{"formula": "triclinic Sr8CuSn7O24 (strontium copper tin oxide)", "sg": "P-1", "xc": "r²SCANh", "energy of formation [eV per atom]": -2.32}
{"formula": "monoclinic Ba3Cd4O7 (barium cadmium oxide)", "sg": "C2/m", "xc": "r²SCAN", "energy of formation [eV per atom]": -1.94}